Computed values

BiSb3Te6 (space group Cm, monoclinic), neutral Te-site vacancy (VTe) (next to 2 Bi), 30-atom cell by SCAN (remark: doubtful: the average over energy may be far from the value at the Fermi level itself, and can even change the other way) -> density of states within about 0.4 eV of the Fermi energy 0.165 states/eV per atom